Calculated properties

Al2InN4Sc in C2/m, no. 12, Pb_Al center, substituted fraction x = 1/8 / r2SCAN / net spin moment of the cell: 1 μB / largest spin moment on one atom: 0.190 μB
Ca2Ni2OF11 in P1, far pair / MS1 / net spin moment of the cell: 2 μB / largest spin moment on one atom: 0.780 μB
GaO8RuSr4 in Cmmm, no. 65, neutral V_Sr center (site 2 of 2), calculated in a cell of 28 atoms / PBEsol (remark: not the ground state) / net spin moment of the cell: 4 μB / largest spin moment on one atom: 1.096 μB
Mg2Se2Te3Zn3 in Cm, no. 8, In_Zn center (site 1 of 3), substituted fraction x = 1/9 / HISS (remark: doubtful) / net spin moment of the cell: 0.500 μB / largest spin moment on one atom: 0.144 μB
FeSi-type ruthenium monosilicide, Fe_Si center, substituted fraction x = 1/16 / r2SCAN / net spin moment of the cell: 4 μB / largest spin moment on one atom: 3.309 μB
zinc metasilicate ilmenite, Pt_Zn center, x_Pt = 25% / r2SCAN+rVV10 / net spin moment of the cell: 2 μB / largest spin moment on one atom: 1.273 μB
BiCl6Li2Tl in R-3, no. 148, neutral Tl_i center, calculated in a cell of 30 atoms / SOGGA / net spin moment of the cell: 0.999 μB / largest spin moment on one atom: 0.401 μB
double perovskite CoNbO6Sr2 in Fm-3m, no. 225, As_O center, substituted fraction x = 1/24 / PBEsol (remark: doubtful: the moment doesn't fit the electron count, so bands are partly filled on this k-mesh) / net spin moment of the cell: 7.37 μB / largest spin moment on one atom: 2.659 μB
silicon dioxide in P1, no. 1, neutral B_i center, calculated in a cell of 24 atoms / PBEsol / net spin moment of the cell: 1 μB / largest spin moment on one atom: 0.164 μB
Ga6AlN7 in Cm, neutral N interstitial, 28-atom cell / r2SCAN+D3(BJ) / net spin moment of the cell: 1 μB / largest spin moment on one atom: 0.384 μB
BiTaO4 in P-1, Sr substituting for Ta (site 1 of 2), 1 in 4 / r2SCAN / net spin moment of the cell: 1 μB / largest spin moment on one atom: 0.226 μB
CuI, neutral I vacancy in a sheet, 36-atom cell / r2SCAN / net spin moment of the cell: 1 μB / largest spin moment on one atom: 0.111 μB
CuBS2 in I-42d, Fe substituting for Cu, 1 in 8 / r2SCAN / net spin moment of the cell: 3 μB / largest spin moment on one atom: 2.650 μB
chalcopyrite silver gallium diselenide, Fe_Ga center, x_Fe = 25% / PBEsol+SOC (remark: doubtful: the moment doesn't fit the electron count, so bands are partly filled on this k-mesh) / net spin moment of the cell: 4.803 μB / largest spin moment on one atom: 3.401 μB / largest orbital moment on one atom, in size: 0.084 μB
Pt7Ag2 in P-31m, Co substituting for Pt (next to 6 Ag and 6 Pt), 1 in 21 / r2SCAN (remark: doubtful) / net spin moment of the cell: 3.294 μB
V2AgO6 in P-1, neutral V-on-Ag antisite, 36-atom cell / PBEsol / net spin moment of the cell: 0.000 μB / largest spin moment on one atom: 0.000 μB